Computed values

reaction Mo(CH2CHCH2)Cp(CO)2* → Mo(CH2CHCH2)Cp(CO)* + CO* on Mo(110) precovered with 1.1 (Cp) per nm², A = 1.75 nm² by RPBE//rev-vdW-DF2 -> Ea,app (from the gas-phase reactant) -1.84 eV, transition-state destabilisation relative to the clean surface, both energies referenced to the gas (positive = less stable) 0.08 eV
SiH2(NHtBu)2 adsorbed on dried amorphous SiO2, with strained, exposed Si and 1.4 free OH per nm², molecular adsorbate, areal density 0.69 nm⁻² by r2SCAN+rVV10 (remark: one small patch, and a learned potential made the glass; the surface is metastable, as it has a lower form) -> total Bader charge summed over the adsorbate atoms, net of nuclear charge 0.12 e, vacuum level shift ΔE_vac due to adsorption -1.31 eV
one W atom on substrate-free graphene with a complex of one C vacancy and 3 N substitutionals on its rim sites by RPBE on r2SCAN+rVV10 geometries (remark: not checked against measurements; leaving the opening costs more; a lower state that displaces an atom of the sheet isn't counted) -> penetration barrier through the sheet from the most stable site 3.05 eV
Si-Cl scission by HF2⁻ (aq., Si(SiH3)3-Cl cluster for post-halogen-etch Si), 1 M etchant, 3 more waters treated explicitly, associative channel, distinct from the lowest-lying path found by ωB97M-V/C-PCM//B3LYP-D4 (remark: this method missed its lab check; rough, as a constrained structure stands in for a saddle) -> effective activation Gibbs energy at 25 °C (maximum rise above the lowest preceding minimum, reactants included) 56.7 kJ/mol
AlH2F adsorbed on Ru(0001) by detailed balance with unit sticking on RPBE//rev-vdW-DF2 (remark: the same calculation in rev-vdW-DF2 missed its lab check on binding energies) -> log10(k_des/s⁻¹) at 200 °C -13.8, log10(k_des/s⁻¹) at 300 °C -8.5, log10(k_des/s⁻¹) at 400 °C -4.9
orthorhombic IrSi, DFT-r2SCAN optimised structure, b0 < a0 < c0 by HSE06 (remark: the lattice has imaginary phonons at 295 K in one or more functionals) -> Fermi velocity averaged over the Fermi surface 6.28 ×10⁵ m/s
silicon (100)-(2×1) with a single chlorine on each dimer atom, etch step (*Si)SiCl3 + Cl(g) → *Si• + SiCl4(g) (Cl• breaking the last Si-Si back bond; once the site has reacted with 2 Cl2), cell area 1.18 nm² by HSE06-D3(BJ)//r2SCAN+rVV10 with a CCSD(T) cluster correction (remark: this method missed its lab check on barriers; includes the strain of a crowded layer; semilocal DFT tends to lower or remove radicals' barriers) -> activation energy Ea, referenced to the adsorbed state 0.62 eV
pristine (010) facet of Pnma NiSi (smallest lattice constant b), Zn atom (in CH3Zn; bonded to C, and to 2 Si and 2 Ni of the surface) of reacted ZnMe2 (split into CH3Zn (on Ni and Si) and CH3 (on Si)), adsorbate coverage of 0.89 per nm² by r2SCAN+rVV10 (remark: the thin slab distorts; the surface is metastable, as it has a lower form; other products may be lower) -> bond distance R(Zn–C) 2.05 Å, distance from Zn to the nearest surface Si atom 2.37 Å, maximum Zn–Si bond distance to the substrate 2.57 Å, distance from Zn to the nearest surface Ni atom 2.45 Å, maximum Zn–Ni bond distance to the substrate 2.76 Å, height along the surface normal, measured from the adsorbate-free slab's topmost heavy atom 1.1 Å
amorphous InGaZnO4, In atom (neighbours O at 2.08, 2.09, 2.13, 2.20 and 2.27 Å; nearest metal Zn at 3.11 Å; 2.35 Å from the defect) at an O vacancy (charge +2; the missing O was bonded to 3 In and 1 Zn; nearest metals In at 2.2 Å, In at 2.4 Å, Zn at 2.5 Å, In at 2.5 Å and Zn at 3.1 Å) by r2SCAN (remark: such values missed their lab check, which had only other elements; a learned potential made the glass) -> ¹¹⁵In NMR quadrupolar coupling parameter C_Q 193 MHz, asymmetry parameter of the nuclear quadrupole interaction 0.13
Ca-doped SrTiO3 perovskite (4 Ca replacing Sr per 8 f.u.), one quasi-random cell, (001) film at -2% biaxial strain, space group P42mc by HSE06 on r2SCAN+rVV10 geometries (remark: not checked against measurements; for one orientation of the dopants) -> theoretical band-gap energy 3.7 eV
adsorbed Al cluster of size n = 4 on Pt(111), lowest-energy structure found, unreacted with the surface by r2SCAN+rVV10 (remark: this method missed its lab check; a larger cell may hold a lower, longer shape; rests on an intact structure that is metastable against reacting with the surface; the program warned about an electronic state) -> energy gain per atom on clustering of isolated adatoms (positive if clustering is favorable) -0.12 eV, dissociation energy for loss of one atom as an isolated adatom -0.20 eV, formation energy per metal atom (reference: bulk metal) -1.42 eV, Eb = (E_slab + n E_atom − E_cluster/slab)/n 5.16 eV, E_frag (2 + 2 atoms, fragments adsorbed) -0.22 eV
amorphous oxide with a metal composition of In:Ga:Zn = 1:2:1, O atom (bonded to 2 In and 1 Ga at 1.84 to 2.13 Å), defect-free, melt-quenched sample 3 by LAK on r2SCAN geometries (remark: such values missed their lab check; a learned potential made the glass; the sign means little, as η is near 1) -> ¹⁷O quadrupolar coupling constant C_Q 4.38 MHz
the gas-phase reaction ScCl2 → ScCl + Cl by a collision-limit estimate on PBE0-D3(BJ) (remark: not checked against measurements; a ground state's spin is unsure) -> maximum possible log10 k∞ at 200 °C, k∞ in s⁻¹ -39.6, maximum possible log10 k∞ at 300 °C, k∞ in s⁻¹ -30.1, maximum possible log10 k∞ at 400 °C, k∞ in s⁻¹ -23.3
CoSi2, (223) surface plane, fluorite-type, no reconstruction, stepped surface with (111) terraces ending in a full Si-Co-Si layer, edge termination ranked third in stability by PBEsol at the midpoint of the chemical potential range, minimum coordination number 4 (on Co), Si-deficient by 1 atom per period with respect to the crystal and its terraces by PBEsol (remark: not checked against measurements) -> E_vac − EF 4.8 eV
an O vacancy near the interface of amorphous HfO2 on amorphous InGaZn4O7, 2.9 Å into the amorphous InGaZn4O7 from interface 2, total charge 0, reaction: the O vacancy + H2 → 2 H on its cations by r2SCAN (remark: one path at one site in one model; not checked against measurements) -> ΔETS vs. neutral site + H2(g) 1.04 eV, FS energy referenced to the separated reactants, neutral site and gas-phase H2 -0.39 eV
gas-phase dissociative ionization e⁻ + WF5(NHtBu) → WF4(NHtBu)⁺ + F + 2 e⁻ by PBE0-D3(BJ)//ωB97X-D3(BJ) (remark: not checked against measurements) -> thermodynamic threshold (T = 0 K) 12.05 eV
gas-phase reaction CdH → Cd + H by a collision-limit estimate on PBE0-D3(BJ) (remark: not checked against measurements) -> maximum possible log10 k∞ at 200 °C, k∞ in s⁻¹ 5.5, maximum possible log10 k∞ at 300 °C, k∞ in s⁻¹ 7.0, maximum possible log10 k∞ at 400 °C, k∞ in s⁻¹ 8.1
gas-phase reaction GaMe2(OMe) → GaHMe2 + HCHO by CCSD(T)//PBE0-D3(BJ) (remark: not checked against measurements; the saddle lies below the separated products) -> ΔH‡_298K for a single step 151.5 kJ/mol
aqueous reaction Si(NH2)3-NHSiH3 + F⁻ (Si–N cleavage, SiN_x cluster model), associative pathway, 3 additional explicit waters, etchant concentration 1 mol/L by PBE0-D3(BJ)/SMD//B3LYP-D4 (remark: this method missed its lab check; the change with temperature is unreliable; ωB97M-V's Si-N barriers are far below those from measured etch rates) -> log10 of the reaction rate per bond in 1/s from the Eyring equation at 80 °C with 1 M etchant -1.5
AlN, substitutional Cl on the N site (Cl_N), lowest formation energy configuration for each q by r2SCAN (remark: not checked against measurements) -> lowest principal elastic dipole moment at charge 0 (positive sign: defect expands the lattice) 12.2 eV, intermediate principal elastic dipole component, charge 0 (sign convention: positive = expansive) 12.2 eV, elastic dipole tensor, max. principal value (q = 0, > 0 for expansion) 24.8 eV
Pbcn ZrO2 (101) slab in vacuum (8 cation layers), Miller indices referred to a 5.0 × 5.6 × 5.2 Å cell, 2 H2O adsorbed per 41 Å² surface cell on each side by one-shot HSE06 on r2SCAN+rVV10 orbitals and geometries (remark: this method missed its lab check; the Pbcn crystal isn't quite a minimum; it may have no barrier to the lower form; sensitive to the arrangement of H; only metastable; the k-mesh can miss a band edge) -> IP (bulk VBM, average of both sides) 7.75 eV
gaseous Mo(MeCp)(CO)2, name: dicarbonyl(methylcyclopentadienyl)molybdenum by ωB97M-V//ωB97X-D3(BJ) (remark: not checked against measurements) -> EA (vertical) 1.26 eV, AEA 1.43 eV, anion vertical detachment energy 1.80 eV
gaseous POF3, 10 Pa in 100 Pa of N2 by unimolecular rate theory on PBE0-D3(BJ) (remark: the same calculation in ωB97M-V missed its lab check on main-group rates; the fastest channel needs a change of spin, so may be far slower) -> log10 of the upper-bound overall first-order rate of one-step unimolecular decomposition in s⁻¹ at 100 °C -57.7, log10 of the upper-bound overall first-order rate of one-step unimolecular decomposition in s⁻¹ at 200 °C -42.2, log10 of the upper-bound overall first-order rate of one-step unimolecular decomposition in s⁻¹ at 300 °C -32.2, log10 of the upper-bound overall first-order rate of one-step unimolecular decomposition in s⁻¹ at 400 °C -25.3
amorphous oxide with a metal composition of In:Ga:Zn = 2:2:1, In atom (bonded to 5 O; to 6 O without the defect; 3.18 Å from the defect) at interstitial H (charge -1; as H on metal; nearest metals Ga at 1.7 Å, Zn at 1.7 Å, In at 3.0 Å, Ga at 3.0 Å and In at 3.2 Å) by r2SCAN (remark: such values missed their lab check, which had only other elements; a learned potential made the glass; usually not the lowest form at this charge; includes a lasting rearrangement of the glass) -> ¹¹⁵In NMR quadrupolar coupling parameter C_Q -197 MHz, asymmetry parameter of the nuclear quadrupole interaction 0.81
OsO2 in Pa-3, r²SCAN geometry by PBEsol + Boltzmann transport with a constant mean free path (remark: the same calculation in r2SCAN missed its lab check) -> 1/(e·abs(mean RH)) at 295 K 1.08 ×10²² cm⁻³, Hall mobility at 295 K divided by the mean free path in nm 3.88 cm² V⁻¹ s⁻¹
wurtzite GaN with Sc on 25% of the cation sites, (0001) film at 0% biaxial strain, one quasi-random Ga36Sc12N48 cell, uniform polarization reversal through the layered hexagonal structure by r2SCAN (remark: the same calculation in r2SCAN+rVV10 missed its lab check; real films switch at far lower fields) -> intrinsic Ec from the steepest slope of the path (forward) 30.2 MV/cm, Ec (intrinsic, max. path slope, backward) 30.5 MV/cm
diamond (C), Li interstitial defect (Li_i) by HSE06 -> nearest-neighbor Li-C distance (charge state 0) 1.61 Å
bare TiSi2 (001) substrate (C54 phase), surface Ti atom (bonded to 7 Si, and to C and Co of the adsorbate; 0.1 Å below the adsorbate-free surface's top heavy atom) beside intact adsorbed CoCp(CO)2, adsorbate coverage of 0.64 per nm² by r2SCAN ΔSCF on r2SCAN+rVV10 geometries (remark: its lab check passed, but had no case like this; the thin slab distorts; the surface is metastable, as it has a lower form; its calibration, in a metal, may not carry over; at best metastable, as a reacted form is lower; a bond of the surface opens) -> BE(Ti 2p3/2) relative to the Fermi edge with single-line experimental calibration 453.89 eV
amorphous Al2O3 with 7.2 OH per nm², reaction C6H4N3* + H2 → benzotriazole + H* at a full inhibitor layer of benzotriazole (bound by benzotriazole + OH* → C6H4N3* + H2O; 3.6 per nm²), 1.11 nm² cell by rev-vdW-DF2//r2SCAN+rVV10 (remark: r2SCAN+rVV10 missed its lab check on layers' densities and losses; one patch of a glass that a learned potential made; other bonds change too; the slab has a lower form) -> transition-state level, with the zero of energy at the separated reactants 1.54 eV, reaction energy before product desorption, relative to the separated reactants 0.54 eV, ΔE_rxn (separated reactants → separated products) 1.82 eV, energy required to desorb the gaseous product 1.28 eV
amorphous MoO3 with 4.1 OH/nm² (model of the native oxide on Mo), (cyclopentadienyl)trimethoxohafnium adsorbed, supercell area of 1.46 nm² by transition-state theory on optB88-vdW//r2SCAN+rVV10 (remark: not checked against measurements; includes a rearrangement of the surface; one patch of a glass that a learned potential made) -> Arrhenius activation energy for molecular desorption (250 °C) 1.99 eV, base-10 logarithm of the rate constant for desorption of the intact molecule in s⁻¹ at 150 °C -1.3, base-10 logarithm of the rate constant for desorption of the intact molecule in s⁻¹ at 250 °C 3.3, base-10 logarithm of the rate constant for desorption of the intact molecule in s⁻¹ at 350 °C 6.3, base-10 logarithm of the rate constant for desorption of the intact molecule in s⁻¹ at 450 °C 8.5
amorphous TiO2 with 4.1×10¹⁴ OH/cm², reaction C5H7O2* + H2 → Hacac + H* at a full inhibitor layer of acetylacetone (enol) (bound by Hacac + OH* → C5H7O2* + H2O; 2.0 per nm²), 1.46 nm² surface unit cell, gas-phase pressure of 10 Pa by transition-state theory on optB88-vdW//r2SCAN+rVV10 (remark: r2SCAN+rVV10 missed its lab check on layers' densities and losses; one patch of a glass that a learned potential made) -> Arrhenius activation energy for reaction from the adsorbed state (250 °C) 1.62 eV, log10 of the first-order rate constant for reaction of the adsorbed species, in s⁻¹, at 250 °C -4.3, Arrhenius activation energy for desorption of the gaseous product at 250 °C 0.81 eV, 250 °C desorption rate constant of the gaseous product, as log10(k/s⁻¹) 10.3, lg of the reactive collision probability at the surface at 250 °C -20.1
bare W(110), reaction Hf(NMe2)4 → C8H23HfN4* + H* (by C-H scission; Hf(NMe2)4 = tetrakis(dimethylamido)hafnium) at a full inhibitor layer of diethyl sulfide (bound by Et2S → C2H5S* + C2H5*; 2.7 per nm²), 1.48 nm² cell, gas at 10 Pa by transition-state theory on rev-vdW-DF2//r2SCAN+rVV10 (remark: not checked against measurements; assumes that the H is carried off; the inhibitors move aside, over an unknown barrier; with estimated vibrations) -> log10 of the net turnover frequency in s⁻¹ at 150 °C, neglecting competing reactions -16.3, log10 of the net turnover frequency in s⁻¹ at 250 °C, neglecting competing reactions -14.5, log10 of the net turnover frequency in s⁻¹ at 350 °C, neglecting competing reactions -13.2